Calculated properties

When a neutral O interstitial in Hf4ZrSe6Te4 (P3m1) (45-atom cell, from the pure elements) is calculated with HSE06+D3(BJ) (remark: doubtful: it includes the strain energy of another functional's geometry), the defect formation energy is -2.20 eV.
When a neutral Se vacancy (Vac_{Se}) (site 1 of 3) in Mo₃VSe₃Te₅ (P3m1) (relative to the pure elements, supercell of 36 atoms) is calculated with rVV10 (remark: doubtful: a reported test of magnetic order or of stability may not show what is said of it), the defect formation energy is 1.33 eV.
We ran MACE-MPA-0 (machine-learned potential) on a neutral Zn vacancy (V_{Zn}) in BaMgAu₂Zn₂ (C2/m) (relative to the pure elements, supercell of 24 atoms) and found that its defect formation energy is 0.74 eV.
We ran HSE06 hybrid DFT on a neutral Sc vacancy (V_{Sc}) (11-fold site) in Sc₆WSb₂ (P31m) (relative to the pure elements, supercell of 27 atoms) (remark: doubtful: it includes the strain energy of another functional's geometry) and found that its defect formation energy is 2.67 eV.
We ran HSE06 hybrid DFT on a neutral Cu vacancy (V_{Cu}) (8-fold site) in YCu₃Al₂ (Cmmm) (relative to the pure elements, supercell of 36 atoms) (remark: doubtful: it includes the strain energy of another functional's geometry) and found that its defect formation energy is 1.48 eV.
When a neutral N vacancy (V_{N}) (next to 4 Nb and 2 Ti) in Ti₂NbCN₂ (I4mm) (relative to the pure elements, supercell of 54 atoms) is calculated with MACE-MPA-0 (machine-learned potential), the defect formation energy is 2.10 eV.
When a neutral Pb antisite on the Zr site (Pb_{Zr}) (7-fold site) in Zr₅Pb₃As (P6₃/mcm) (relative to the pure elements, supercell of 36 atoms) is calculated with r²SCAN+rVV10, the defect formation energy is 3.14 eV.
When a neutral N vacancy (site 4 of 5) in Ta2NbV2N5 (P3m1) (40-atom cell, from the pure elements) is calculated with BEEF-vdW (remark: doubtful: it includes the strain energy of another functional's geometry), the defect formation energy is 3.98 eV.
We ran DFT (PBEsol) on a neutral vanadium vacancy (Vac_{V}) (site 2 of 3) in V₃Cr₃Mn₂ (Pmmm) (relative to the pure elements, supercell of 32 atoms) and found that its defect formation energy is 3.96 eV.
When a neutral Co vacancy (V_{Co}) (next to 4 Co and 4 Fe) in Fe₃Co₄ (R3m) (Co-rich limit, 28-atom supercell) is calculated with DFT (PBEsol), the defect formation energy is 1.68 eV.
We ran SCAN on a neutral Ga vacancy (V_{Ga}) in ZrNi₄Ga (F4̄3m) (relative to the pure elements, supercell of 24 atoms) (remark: doubtful: it includes the strain energy of another functional's geometry) and found that its defect formation energy is 1.93 eV.
When neutral interstitial N (Nᵢ) in SrLaRh₂N₂ (P4̄m2) (relative to the pure elements, supercell of 24 atoms) is calculated with r²SCAN-L (remark: doubtful: it includes the strain energy of another functional's geometry), the defect formation energy is 1.02 eV.
We ran r2SCAN meta-GGA on a neutral O vacancy (V_{O}) (site 1 of 2) in Mg₂CoWO₆ (R3) (relative to the pure elements, supercell of 40 atoms) and found that its defect formation energy is 6.17 eV.
When a neutral In vacancy in InMn2GaO6 (R3) (40-atom cell, from the pure elements) is calculated with HSE06 hybrid DFT (remark: doubtful: it includes the strain energy of another functional's geometry), the defect formation energy is 5.11 eV.
When a neutral K antisite on the Cs site (K_{Cs}) (next to 3 Bi and 6 Cs) in Cs₅KBi₂ (P6̄m2) (relative to the pure elements, supercell of 32 atoms) is calculated with HSE06 hybrid DFT (remark: doubtful: it includes the strain energy of another functional's geometry), the defect formation energy is -0.17 eV.
When a neutral Pt vacancy (V_{Pt}) in Mo₉Pt₂Ag (P2/m) (relative to the pure elements, supercell of 24 atoms) is calculated with r²SCAN+D3(BJ), the defect formation energy is 4.22 eV.
We ran vdW-DF2 on a neutral Al antisite on the Nb site (Al_{Nb}) in Nb₂V₃Al (R3̄m) (relative to the pure elements, supercell of 24 atoms) and found that its defect formation energy is 0.42 eV.
We ran DFT-LDA on a neutral Li antisite on the As site (Li_{As}) in Li₂BaAs₂ (I4/mmm) (relative to the pure elements, supercell of 45 atoms) (remark: doubtful: it includes the strain energy of another functional's geometry) and found that its defect formation energy is 1.56 eV.
When a neutral Sc antisite on the Ru site (Sc_{Ru}) in K₂ScRuO₆ (Fm3̄m) (relative to the pure elements, supercell of 40 atoms) is calculated with DFT (PBEsol), the defect formation energy is -0.65 eV.
When a neutral Ga antisite on the C site (Ga_{C}) in Hf₃GaC₂ (P6₃/mmc) (relative to the pure elements, supercell of 36 atoms) is calculated with MACE-MPA-0 (machine-learned potential), the defect formation energy is 3.59 eV.
When a neutral Si antisite on the Mg site (Si_{Mg}) (7-fold site) in Mg₆La₂Si₃ (P31m) (relative to the pure elements, supercell of 66 atoms) is calculated with SG4 (remark: doubtful: it includes the strain energy of another functional's geometry), the defect formation energy is 0.81 eV.
We ran r²SCAN+SOC on a neutral Pd vacancy (V_{Pd}) in BaMg₄Pd (Pmma) (relative to the pure elements, supercell of 24 atoms) (remark: doubtful: it includes the strain energy of another functional's geometry) and found that its defect formation energy is 2.12 eV.
When a neutral Ga vacancy (V_{Ga}) in SrAg₈Ga₄ (C2/m) (relative to the pure elements, supercell of 26 atoms) is calculated with r²SCAN+SOC (remark: doubtful: it includes the strain energy of another functional's geometry), the defect formation energy is 0.78 eV.
We ran PET-MAD-S 1.6 (machine-learned potential) on neutral interstitial Bi (Biᵢ) in ZrBi (P4/nmm) (Zr-rich limit, 32-atom supercell) and found that its defect formation energy is 5.32 eV.
We ran PET-OMat-S (machine-learned potential) on a neutral Al vacancy (V_{Al}) (4-fold site) in In₄Al₂N₅As (Cm) (relative to the pure elements, supercell of 36 atoms) and found that its defect formation energy is 6.13 eV.
We ran DFT (PBEsol) on neutral interstitial S (Sᵢ) in La₃CdAlS₇ (P6₃) (relative to the pure elements, supercell of 24 atoms) and found that its defect formation energy is 1.17 eV.
When a neutral Se vacancy (next to 2 Cd and 2 Mg) in MgCd2SeTe2 (Cm) (36-atom cell, from the pure elements) is calculated with DFT-LDA (remark: doubtful: it includes the strain energy of another functional's geometry), the defect formation energy is 3.69 eV.
We ran HSE06 hybrid DFT on a neutral Ga vacancy (V_{Ga}) (site 1 of 2) in SrGa₄O₇ (Pmn2₁) (relative to the pure elements, supercell of 48 atoms) and found that its defect formation energy is 8.81 eV.
When a neutral H interstitial (Hᵢ) in 6R-CaSi₂ (Si-rich limit, 24-atom supercell) is calculated with SCAN+rVV10 (remark: doubtful: it includes the strain energy of another functional's geometry), the defect formation energy is 0.27 eV.
When a neutral H interstitial (Hᵢ) in Ti₃Cr₂Si₃ (P6₃/mcm) (relative to the pure elements, supercell of 32 atoms) is calculated with HSE06 hybrid DFT (remark: doubtful: it includes the strain energy of another functional's geometry), the defect formation energy is -0.51 eV.
We ran MACE-MPA-0 (machine-learned potential) on a neutral Nb vacancy (site 3 of 3) in Hf3TaNb3C7 (Cm) (42-atom cell, from the pure elements) and found that its defect formation energy is 6.29 eV.
When a neutral Ge vacancy in Ti6FeGe2 (P-62m) (27-atom cell, from the pure elements) is calculated with r2SCAN meta-GGA, the defect formation energy is 3.77 eV.